Simulation summary

crystal, case, theory, copper 2p3/2 electron binding energy below the Fermi level after calibration against a single experimental peak [eV], Cu 2p3/2 CLS relative to the substrate component [eV], "Cu 2p3/2 core-level shift excluding final-state screening, relative to the same line of the substrate [eV]", "Cu 2p3/2 XPS shift due to final-state effects, measured from the substrate's own peak [eV]"
clean (111) surface of copper, "surface Cu atom (bonded to 9 Cu, and to O of the adsorbate; 0.1 Å above the adsorbate-free surface's top heavy atom) beside intact adsorbed EtOH, 1.14 nm⁻² coverage", r2SCAN ΔSCF on r2SCAN+rVV10 geometries, 932.42, -0.38, -0.38, 0.00